DFT results

Al<sub>3</sub>In<sub>2</sub>P<sub>4</sub>As (Imm2) by HSE06 → average volume per atom 22.8 A^3/atom
Hf2STe3 (C2/m), sheet, 3 layers by rVV10 → D(E) averaged from about 0.2 eV below to about 0.2 eV above E<sub>F</sub> 0.200 states/eV per atom
Ti<sub>3</sub>C<sub>2</sub>Si MAX phase, niobium substituting for silicon, sublattice concentration 1/8 by rev-vdW-DF2 (remark: doubtful: it includes the strain energy of another functional's geometry) → substitutional energy 2.13 eV
InCuSrSeS<sub>2</sub> (Cmc2<sub>1</sub>) by r2SCAN → theoretical energy band gap 0.77 eV
Pt<sub>3</sub>S<sub>2</sub>Te<sub>2</sub>Se<sub>2</sub>, freestanding sheet by HSE06 → VBM depth below vacuum 5.53 eV
Al<sub>3</sub>In<sub>3</sub>P<sub>2</sub>As<sub>4</sub> (C222) by PBEsol → bulk modulus 68 GPa
barium hafnium arsenide BaHfAs<sub>2</sub> (R-3m), (11-20) slab, film thickness 8.0 Å by HISS+SOC → VBM depth below vacuum 3.77 eV
NbWRh2Ni4 (Cmmm) by HISS → average volume per atom 12.4 A^3/atom
strontium tantalum oxide SrTa<sub>2</sub>O<sub>6</sub>, film, in (010) orientation,, ≈8-Å-thick layer, indices in the ordered crystal's lattice basis by HSE06 → theoretical smallest direct gap 5.312 eV
AlGa<sub>2</sub>N<sub>2</sub>P (P3m1) by LDA → D(E) averaged from about 0.4 eV below to about 0.4 eV above E<sub>F</sub> 0.088 states/eV per atom
Ba-Y-Ag compound BaY<sub>2</sub>Ag<sub>3</sub>, film, in (110) orientation,, film thickness ~8 Å, plane indexed on the ordered lattice, Sr replacing the outermost Ba atoms by HSE06 → E<sub>vac</sub> − E<sub>F</sub> 2.91 eV
copper manganese telluride Cu<sub>4</sub>MnTe<sub>4</sub> (I-42m) by PBEsol → v<sub>t</sub> (polycrystal) 1.792 km/s, θ<sub>D</sub> from the mean sound velocity 212.8 K
Co-Ni compound CoNi<sub>5</sub> (P4/mmm), (110) slab, film thickness 3.5 Å by PBEsol → D(E) averaged from about 0.2 eV below to about 0.2 eV above E<sub>F</sub> 1.609 states/eV per atom, spin polarisation in the vicinity of the Fermi level -80.58 %, maximum local spin moment 1.889 μB
titanium ruthenium boride Ti<sub>2</sub>RuB<sub>2</sub> (P4/mbm), (100) slab, film thickness 8.7 Å by mBEEF (remark: doubtful: it includes the strain energy of another functional's geometry) → surface formation energy 3.66 J/m²
Hf-Ga compound Hf<sub>5</sub>Ga (Cmmm), (010) slab, film thickness 13.1 Å by r2SCAN+SOC → E<sub>vac</sub> − E<sub>F</sub> 4.13 eV
Rh2Sb (Pnma), neutral Sb-on-Rh antisite (site 2 of 2), 24-atom cell by r2SCAN → average displacement of first-nearest-neighbor atoms away from the defect site 0.009 Å, largest displacement of a host atom 0.567 Å
Ca-Pd-Ag compound Ca<sub>5</sub>PdAg<sub>4</sub> (P4/mmm), (101) slab, film thickness 7.1 Å by HSE06 → E<sub>vac</sub> − E<sub>F</sub> 3.23 eV
manganese boride Mn<sub>3</sub>B<sub>4</sub> (Immm), (100) slab, film thickness 4.4 Å by PBEsol (remark: doubtful) → E<sub>vac</sub> − E<sub>F</sub> 4.84 eV
W-Ni compound WNi<sub>2</sub> (Immm), (110) slab, film thickness 6.4 Å by HISS → D(E) averaged from about 0.2 eV below to about 0.2 eV above E<sub>F</sub> 0.431 states/eV per atom
gold indium antimonide Au<sub>3</sub>InSb<sub>2</sub> (I4/mmm), (110) slab, film thickness 8.4 Å by r2SCAN+SOC (remark: doubtful) → D(E) averaged from about 0.2 eV below to about 0.2 eV above E<sub>F</sub> 0.415 states/eV per atom
zinc-blende GaP (F-43m), vanadium substituting for gallium, sublattice concentration 1/27 by r2SCAN+rVV10 → theoretical max. energy gap near E<sub>F</sub> 1.116 eV, theoretical E<sub>LUMO</sub> − E<sub>HOMO</sub> 1.116 eV [experiment: undoped GaP (zincblende, F-43m): band gap = 2.3 eV (300 K)]
Zr-Pt-Ni compound ZrPtNi<sub>4</sub> (F-43m) by TM → formation enthalpy -0.50 eV/atom
Fe6ZrGe4 (R-3m), (0001) surface, 19.7 Å film by optB86b-vdW (remark: not the ground state) → net magnetization 1.20 Bohr magnetons per atom
Pt-Ga-Bi compound Pt<sub>5</sub>GaBi (P4/mmm) by LDA → D(E) averaged from about 0.4 eV below to about 0.4 eV above E<sub>F</sub> 0.431 states/eV per atom